Computed values

formula & case & theory & remark & shortest Cl–Hf_surf bond distance [Å] & maximum Cl–Hf bond distance to the substrate [Å] & vertical distance above the highest heavy atom of the adsorbate-free surface [Å] \\
\hline
clean m-HfO₂(-111) & Cl atom (bonded to 2 Hf of the surface) of reacted SiH3Cl (split into SiH3 (on O) and Cl (on Hf)), coverage 0.76 per nm² & r2SCAN+rVV10 & other products may be lower & 2.54 & 3.03 & 0.9 \\